Calculated properties

| compound | case | functional | remark | result |
|---|---|---|---|---|
| clean Mo(110) vs. amorphous SiO2 with 4.1 OH/nm² | initial uptake of Mo(CO)6 after the inhibitor pivalic acid (100 Pa; a layer with a one-molecule gap in each cell wherever it stays), precursor partial pressure 10 Pa | transition-state theory on optB88-vdW//r2SCAN+rVV10 (no better than guessing on published processes) | r2SCAN+rVV10 missed its lab check on sticking probabilities; first steps on ideal surfaces, not a film's selectivity; one patch of a glass that a learned potential made; the slab has a lower form; this approach missed its lab check on selectivity; uptake on Mo(110) is rough; uptake on SiO2 may be too high | log10 of the uptake rate ratio of Mo(110) to SiO2 at 150 °C 7.1; log10 of the uptake rate ratio of Mo(110) to SiO2 at 250 °C 8.8 |
| a 3-atom Ta cluster on bare GaAs(110) | lowest form found, including any reaction with the surface | r2SCAN+rVV10 | this method missed its lab check; may include a change of the surface itself; it reacts with the surface, and a lower structure may well be missing | binding energy per atom relative to isolated adatoms (positive = bound) 1.22 eV; per-atom energy with the bulk metal as zero 1.76 eV; average energy per atom needed to remove all atoms of the cluster from the surface to vacuum as free atoms 6.54 eV |
| Al(CH3)ClF on the Al-terminated (100) surface of RuAl | - | optB88-vdW//rev-vdW-DF2 | the same calculation in rev-vdW-DF2 missed its lab check on binding energies | harmonic-oscillator adsorption free energy at 10 Pa, 200 °C -0.97 eV; harmonic-oscillator adsorption free energy at 10 Pa, 300 °C -0.68 eV; harmonic-oscillator adsorption free energy at 10 Pa, 400 °C -0.40 eV |
| reaction IrCp(CO)* → Ir(Cp)* + CO* on Ir(211) | - | harmonic transition-state theory on RPBE//rev-vdW-DF2 | - | log10(k_f/s⁻¹) at 200 °C 7.5; log10(k_f/s⁻¹) at 300 °C 8.5; log10(k_f/s⁻¹) at 400 °C 9.2; base-10 logarithm of the per-site reverse rate constant in s⁻¹ at 300 °C and unit coverages 1.6 |